Crystal  Case  Theory  Remark  Highest occupied level of the slab's upper half (relative to vacuum) [eV]  Lowest unoccupied level of the slab's upper half (relative to vacuum) [eV]
partially Cl-substituted Ge(111):H (one H per top Ge atom, 4.8 H nm⁻² exchanged for Cl)  A = 1.25 nm² per surface cell  r2SCAN+rVV10  this method missed its lab check on level shifts  -5.87  -5.11
initially bare Si(111), with adatoms and rest atoms (2×2), after adsorbing 2.6 Br per nm²  1.53 nm² cell  HSE06//r2SCAN+rVV10  r2SCAN+rVV10 missed its lab check on level shifts  -5.22  -4.37
a rearranged form of fluorinated α-Al2O3(1-102), with terminal F and bridging F, after adsorbing 3.3 HF per nm²  1.22 nm² cell  r2SCAN+rVV10  a rebuilt layer, which a real surface needn't reach  -9.13  -2.54
diamond(111), with one H on each top C atom, after adsorbing 2.3 O per nm²  A = 0.88 nm² per surface cell  HSE06//r2SCAN+rVV10  r2SCAN+rVV10 missed its lab check on level shifts  -4.54  -0.67
HF-covered tetragonal SrTiO₃(001), TiO₂-terminated, at 9.9 HF per nm², starting from the bare surface  A = 1.21 nm² per surface cell  HSE06//r2SCAN+rVV10  a rebuilt layer, which a real surface needn't reach  -8.11  -4.62
α-cristobalite SiO2(101) with 4.9 single silanols per nm², after replacing 1.2 OH per nm² by Cl  1.63 nm² cell  HSE06//r2SCAN+rVV10  -  -9.22  -1.43
GaN(0001), with OH on three in four of the top Ga atoms and H2O on the rest, after adsorbing 7.6 HCl per nm²  1.05 nm² cell  r2SCAN+rVV10  a rebuilt layer, which a real surface needn't reach; the polar slab has an unscreened field; the starting surface has a lower form  -7.19  -4.25
initially bare 4H-SiC(11-20), after adsorbing 7.5 O per nm²  1.07 nm² cell  HSE06//r2SCAN+rVV10  a rebuilt layer, which a real surface needn't reach; r2SCAN+rVV10 missed its lab check on level shifts  -5.96  -4.02
initially bare rutile GeO2(110), after replacing 1.9 O per nm² by 2 Cl each  1.07 nm² cell  HSE06//r2SCAN+rVV10  sensitive to the slab's thickness  -8.71  -4.99
initially clean GaAs(110) after adsorption of 13.3 Cl atoms per nm²  A = 1.35 nm² per surface cell  r2SCAN+rVV10  a rebuilt layer, which a real surface needn't reach; this method missed its lab check on level shifts  -7.00  -5.40
initially bare hexagonal La₂O₃(0001) after adsorption of 11.6 HCl per nm²  A = 1.20 nm² per surface cell  r2SCAN+rVV10  a rebuilt layer, which a real surface needn't reach  -7.38  -3.10